Within ωB97X-D3(BJ), the abstraction saddle point of the gas-phase reaction CrO$_2$Cl$_2$ + SiH$_3$ → CrO$_2$Cl + SiH$_3$Cl (doublet path) is found to have a breaking Cr–Cl bond length of 2.12 angstrom, a Cr-Cl Mayer bond order (breaking bond) of 0.97, a forming Si–Cl bond length of 3.08 angstrom and a forming-bond Si-Cl Mayer BO of 0.11.
SiH$_2$Cl$_2$ adsorbed on Si-terminated IrSi(011) (axes b < a < c) precovered with 8.9 Cl per nm² (1.57 nm² cell) was studied in optB88-vdW//rev-vdW-DF2 (remark: the same calculation in rev-vdW-DF2 missed its lab check on clean surfaces; an adsorbed state may be short-lived), where its shift in adsorption energy vs. the clean surface (positive if weaker) equals 0.06 eV.
Within DFT-HSE06, an yttrium–indium defect pair (Y$_{Hf}$–In$_{Hf}$) in monoclinic hafnium oxide [P2$_1$/c, No. 14] (charge -1, spin 1/2, about C1 symmetry, nucleus: O with 2 Hf at 2.10 to 2.13 Å and 1 In at 2.50 Å, with the most spin) (remark: this charge is never the stable one) is found to have an oxygen-17 hyperfine interaction tensor eigenvalue closest to zero of 76.1 MHz, an intermediate-magnitude principal value of the ¹⁷O hyperfine tensor of 77.2 MHz, a largest-magnitude principal value of the ¹⁷O hyperfine tensor of -283 MHz and a core-polarization contribution to the ¹⁷O isotropic hyperfine coupling constant of 102 MHz.
The etch step (*C)3Si• + ClF3(g) → (*C)3SiF + ClF2(g) (the dangling bond taking F from ClF3) on 4H-SiC(0001) with a monolayer of H (one on each outermost Si atom) (0.98 nm² cell) was studied in r2SCAN+rVV10 (remark: not checked against measurements; a state is metallic, and so sensitive to the k-mesh; on the hexagonally stacked one of this polytype's two terraces), where its relative energy of the adsorbed product state (separated reactants = 0) equals -4.85 eV.